Calculated properties

When adsorbed AlF on the (100) surface of iridium (surface cell area 1.19 nm²) is calculated with optB88-vdW//rev-vdW-DF2 (remark: not checked against measurements), the mean adsorption energy per adsorbate (negative if bound) (13.4 per nm²) is -3.62 eV. When a Zn atom (bonded to 3 O and 1 H; to 4 O without the defect; 1.83 Å from the defect) at an O vacancy holding one H (charge +1; as H on metal; the missing O was bonded to 1 Ga and 3 Zn; nearest metals Zn at 1.9 Å, Zn at 1.9 Å, Ga at 2.0 Å, Zn at 2.4 Å and Zn at 3.7 Å) in a-Ga-Zn-O (cation ratio Ga:Zn = 1:1) is calculated with r²SCAN (remark: such values missed their lab check; a learned potential made the glass), the quadrupole coupling C_Q of ⁶⁷Zn is 24.9 MHz and the field-gradient asymmetry η is 0.85. When the reaction Rh(EtCp)(chd)* → Rh(chd)* + (EtCp)* on Rh(111) precovered with 1.3 (EtCp) per nm² (1.57 nm² cell, chd: 1,3-cyclohexadiene) is calculated with RPBE//rev-vdW-DF2 (remark: the path may rise further; only an estimate, as no saddle converged; the reactant is unbound in this method, so this means little), the activation barrier from the adsorbed reactant is 0.82 eV. When GaP (space group F-43m) doped with C to 1.5×10²¹ cm⁻³ (6.25% substitution of P) (periodically doped with neutral impurities, r2SCAN cell parameters from before doping, excluding SOC) is calculated with r²SCAN (remark: the same calculation in HSE06 missed its lab check), the computed change in the band gap on doping (between the host-like band edges) is 0.008 eV. When W on Ga's site in wurtzite GaN in P63mc (charge +2, spin 1/2, about Cs symmetry) is calculated with DD-PBE0 on HSE06 geometries, the net spin on all the Ga atoms is 0.11 electrons, the net spin on all the N atoms is 0.20 electrons and the net spin on all the W atoms is 0.69 electrons. When sulfur incorporated on the nitrogen sublattice complexed with gallium incorporated on the aluminum sublattice (SN–GaAl) in AlN (lowest-energy configuration for each charge state) is calculated with r²SCAN (remark: not checked against measurements), the relaxation volume (charge +1, Fermi level at the valence band top) is 14.0 Å³, the relaxation volume (charge +1, Fermi level at the conduction band bottom) is 20.8 Å³, the slope of the formation energy with tensile biaxial strain in the (001) plane (charge +1, Fermi level at the valence band top) is -168 meV/%, the slope of the formation energy with tensile strain under uniaxial stress along [100] (charge +1, Fermi level at the valence band top, minimum over orientations) is -64 meV/% and the slope of the formation energy with tensile strain under uniaxial stress along [100] (charge +1, Fermi level at the valence band top, maximum over orientations) is -58 meV/%. We ran optB88-vdW//rev-vdW-DF2 on SiH2I2* → SiHI2* + H* over Si-terminated Mo3Si(110) in the presence of 3.7 PF3 per nm² (surface cell area 1.35 nm²) (remark: the same calculation in rev-vdW-DF2 missed its lab check on clean surfaces' barriers; the layer rearranges into a higher form than its reference, and a lower one may exist; an adsorbed state may be short-lived; the saddle is mainly another motion than the bond's breaking) and found that its reverse activation barrier from the separately adsorbed products is 0.43 eV. When interstitial N at the coincidence interface of Si-terminated CoSi2(111) with bcc Ta(110) (area per solute 1.22 nm², surface cell ratio 5:8, relative rotation 24.7°, residual Ta strain 0.5% / -1.5%) is calculated with RPBE (remark: not checked against measurements; an idealized interface, with no sites tried inside the Ta), the segregation energy from its most stable form, which pushes one Co off its site into an interstice, in bulk CoSi2 (negative if bound) (most stable site) is -3.38 eV. When Tl dopant on the Si lattice site at the Shockley partial with 90° between its line and Burgers vector in Si in Fd-3m (Burgers vector 1/6⟨112⟩, line along ⟨110⟩, glide plane (111), core structure: glide set, with the single-period reconstruction, one defect per 15.4 Å of line) is calculated with dielectric-dependent r2SCAN hybrid on r2SCAN geometries (remark: the same calculation in r2SCAN missed its lab check), the binding energy to the dislocation (positive if they attract, charge -1) is 0.76 eV. When the surface reaction SiH4* → SiH3* + H* on the (110) face of CsCl-type RuSi with mixed Ru–Si termination and 2.1 preadsorbed C(CH2)3 per nm² (0.97 nm² cell, tmm: trimethylenemethane) is calculated with r2SCAN+rVV10//rev-vdW-DF2 (remark: the same calculation in rev-vdW-DF2 missed its lab check on clean surfaces' barriers; the clean surface's value is doubtful), the energy of the transition state less that on the clean surface, both relative to the gas is -0.05 eV. We ran r²SCAN on interstitial hydrogen (H_i) in Ta in P42/mnm (other low-energy H position, CN = 4 (Ta), 1.87 Å to the nearest regular Ta lattice site) and found that its shortest H-Ta distance is 1.92 Å. We ran HSE06 on a gallium-on-phosphorus antisite defect (GaP) in GaP (charge +1, spin 3/2, about Td symmetry, nucleus: Ga with 4 Ga at 2.54 to 2.56 Å, part of the defect and with the most spin) (remark: the ground state is unsure) and found that its net spin on the atom (in its Voronoi cell) is 0.883 electrons, its net s spin on the atom (in its PAW sphere) is -0.008 electrons, its net p spin on the atom (in its PAW sphere) is 0.738 electrons and its net d spin on the atom (in its PAW sphere) is 0.032 electrons. We ran r2SCAN molecular dynamics on the recoil ejection of AlF from the surface of initially clean Al(111) surface with F at a coverage of 10.9 × 10¹⁴ cm⁻² (outward-normal kick to the whole AlF group incl. shared ligands, 6 Al-Al and 1 F-Al bonds to the surface, Al 4.28 Å below the highest atom, 0.83 nm² cell, 0 K, single trajectory at 4.375 eV recoil) and found that its gain in potential energy (at 13.76 fs) is 0.69 eV, its gain in potential energy (at 28.19 fs) is 1.50 eV, its gain in potential energy (at 44.61 fs) is 2.12 eV, its gain in potential energy (at 70.34 fs) is 2.80 eV, its gain in potential energy (at 119.37 fs) is 3.15 eV and its gain in potential energy (at 168.41 fs) is 3.00 eV. When wurtzite ZnO with Sc on 8.33% of the cation sites and compensating vacancies on 4.17% of the cation sites (stress-free, one quasi-random Zn42Sc4O48 cell, single domain) is calculated with r²SCAN (remark: the same calculation in r2SCAN+rVV10 missed its lab check), the piezoelectric constant d31 is -9.9 pm/V and the piezoelectric constant d15 is -10.3 pm/V. When the third transition state in the aqueous cleavage of the Si-Si bond of SiH(OH)-Si on an edge of a ten-atom cage cut from silicon and capped with H, as on a (100) face (a cluster model of silicon) by NH2O⁻ (3 further explicit waters, etchant at 1 mol/L, associative path; at this point: H transfer) is calculated with B3LYP-D4/C-PCM, the Si-Si distance (bond to the leaving group) is 4.218 Å and the magnitude of the imaginary frequency is 1484 cm-1. When an ordered monolayer of the thiol C12H23F3S (R-SH → RS* + ½ H2, R = 12,12,12-trifluorododecyl) on bare NiAl(110) (3.46 molecules per nm², 2 per cell) is calculated with BEEF-vdW on rev-vdW-DF2 geometries (remark: this kind of calculation missed its lab check; such changes were mostly too negative), the change in work function on coating is 0.44 eV. We ran ωB97M-V/C-PCM//B3LYP-D4 on the cleavage of the Zn–S bond by HCl in water for the Zn(OH)(H2O)2-SH cluster model of ZnS (1 M pre-complexed etchant, +3 explicit H2O, new metal-ligand bond forms first) (remark: this method missed its lab check; includes the metal's uptake of water; the metal may hold too few waters) and found that its Gibbs energy of the reactant complex relative to the separated reactants (25 °C) is -77.3 kJ/mol, its Gibbs energy of the first transition state relative to the separated reactants (Zn-Cl forms, 25 °C) is -66.0 kJ/mol, its Gibbs energy of the intermediate relative to the separated reactants (with the bond whole and a new group other than water on the metal, 25 °C) is -94.2 kJ/mol, its Gibbs energy of the second transition state relative to the separated reactants (Zn-S breaks, 25 °C) is -35.2 kJ/mol and its Gibbs energy of the product complex relative to the separated reactants (25 °C) is -43.4 kJ/mol. When the inward O diffusion step at the NiSi(010) surface terminated by Ni and Si (b<a<c axes, the most weakly bound of 3 adsorbed O atoms per cell (5.2 atoms/nm²), the others staying on the surface, from the minimum-energy site at the surface to the minimum-energy site in the 0–2.15 Å depth range) is calculated with rev-vdW-DF2 + harmonic transition-state theory (remark: not checked against measurements; a lower route may have been missed), the log10 of the rate constant in s⁻¹ (200 °C) is -10.1, the log10 of the rate constant in s⁻¹ (300 °C) is -6.1 and the log10 of the rate constant in s⁻¹ (400 °C) is -3.3. When W on Al's site in α-Al2O3 in R-3c (net spin 2 μB at charge +1 and 3 μB at charge 0) is calculated with r²SCAN (remark: a lower state was found; this method missed its lab check), the transition level above valence band (+1/0) is 3.57 eV and the transition level below conduction band (+1/0) is 3.58 eV. We ran HSE06 on interstitial platinum (Pt_i) in CdTe (remark: a lower state may be missing; spin-orbit coupling matters here, and is left out; less sure for a partly filled d or f shell; this method missed its lab check) and found that its transition level above valence band (+1/0) is 0.39 eV and its transition level below conduction band (+1/0) is 1.19 eV. When C on O's site next to Ta on Hf's site in monoclinic HfO2 in P21/c (charge -2, spin 1/2, on the O site with 4 Hf at a mean 2.20 Å, about C1 symmetry, nucleus: Ta with 1 C at 2.03 Å and 6 O at 2.08 to 2.28 Å, part of the defect and with the most spin) is calculated with PBEsol on HSE06 geometries, the net spin on the atom (in its Voronoi cell) is 0.423 electrons. We ran HISS on F occupying the oxygen site in amorphous 3:2:1 In-Ga-Zn oxide (site-averaged) (remark: a learned potential made the glass; not checked against measurements; some of the neutral vacancies are shallow in r2SCAN, and may ionise in a larger cell) and found that its Fermi level, counted upwards from the conduction band minimum, at which the ion takes two electrons and parts into a neutral O vacancy and a distant ion (charge +1) is 0.44 eV. When an ordered monolayer of the thiol C6HF5S (R-SH → RS* + ½ H2, R = pentafluorophenyl) on adsorbate-free RuAl(110) (3.19 molecules/nm², 2 per cell) is calculated with rev-vdW-DF2 (remark: r2SCAN+rVV10's magnetism here may be an artefact), the mean number of bonds to the surface is 2 per molecule and the mean bond length from the molecule's S to the surface's Ru is 2.34 Å. We ran HSE06-D3(BJ)//r2SCAN+rVV10 with a CCSD(T) cluster correction on the reaction O-H* + O-Si(OH)3* → (O)2Si(OH)2* + H2O (condensation; following O-H* + SiCl4 → O-SiCl3* + HCl and then O-SiCl3* + H2O → O-SiCl2(OH)* + HCl and then O-SiCl2(OH)* + H2O → O-SiCl(OH)2* + HCl and then O-SiCl(OH)2* + H2O → O-Si(OH)3* + HCl; the grafted Si is bonded to one O of the surface) on OH-functionalized amorphous SiO2 (4.1 groups/nm²) (1.45 nm² supercell) (remark: not checked against measurements; one patch of a glass that a learned potential made) and found that its activation barrier (largest rise from a minimum to a saddle) is 1.21 eV and its reverse barrier (largest rise from a minimum to a saddle) is 0.99 eV.